DFT results

| crystal | symmetry | system | method | remark | E_surf [J m⁻²] |
|---|---|---|---|---|---|
| Zr4CAs | Cmc21 | (041) surface | DFT (r2SCAN) | - | 1.72 |
| hcp yttrium(0001) surface | P63/mmc | - | DFT (r2SCAN) | - | 1.10 |
| monoclinic Ag4 Ga1 O12 Ta3(11-1) surface | P21/m | - | DFT (r2SCAN) | - | 1.01 |
| orthorhombic Ga2 S5 Sn2(100) surface | Pna21 | - | DFT (r2SCAN) | - | 0.26 |
| CsLaIr4Ge2Si2 | P4mm | (001) surface | DFT (r2SCAN) | - | 0.34 |
| tetragonal In3 P4 Tl1(101) surface | I-42m | - | r²SCAN+rVV10 | - | 0.88 |
| cubic Ca7 Hg1 O8(110) surface | Fm-3m | - | DFT (r2SCAN) | - | 1.71 |
| trigonal Cu1 Sb1 Sc1(0001) surface | P3m1 | - | DFT (r2SCAN) | - | 1.03 |
| triclinic Ag1 Ga1 S5 Zn3(011) surface | P1 | - | DFT (r2SCAN) | - | 0.38 |
| LuHf2B6 | R-3m | (11-23) surface | DFT (r2SCAN) | - | 2.86 |
| Mo5Ge3 | I4/mcm | (001) surface | DFT (r2SCAN) | - | 1.85 |
| cubic As1 Cs1 Si1 Te1(100) surface | P-43m | - | DFT (r2SCAN) | may be polar | 0.22 |
| Pt7Sn3 | C2/m | (510) surface | DFT (r2SCAN) | - | 1.07 |
| orthorhombic B1 La1 S3(100) surface | Pna21 | - | DFT (r2SCAN) | - | 0.37 |
| orthorhombic Ba1 Hg1 Se2(011) surface | Pmc21 | - | r²SCAN+rVV10 | - | 0.60 |
| orthorhombic Al3 Ir8 Li3 Sn5 Ta8(100) surface | Pmm2 | - | DFT-PBEsol | - | 2.50 |
| triclinic Br18 Cs6 Pb5 Tl1(010) surface | P-1 | - | r²SCAN+rVV10 | - | 0.27 |
| hexagonal molybdenum trioxide (MoO3) | P-62m | (11-20) facet | DFT (r2SCAN) | - | 0.50 |
| tetragonal Al1 Ni1 Pt2(101) surface | P4/mmm | - | r²SCAN+rVV10 | - | 2.40 |
| BiTeSe4 | P2/m | (20-1) surface | optB86b-vdW | - | 0.29 |
| hexagonal Cu3 Li1(20-21) surface | P63/mmc | - | DFT (r2SCAN) | - | 1.28 |
| MnP-type platinum monogermanide(001) surface | Pnma | - | DFT (r2SCAN) | - | 1.10 |
| CsSc3Th2Se6 | P-3m1 | (0001) surface | DFT (r2SCAN) | - | 0.34 |
| Zr2InC MAX phase | P63/mmc | (0001) surface | DFT-PBEsol | - | 1.70 |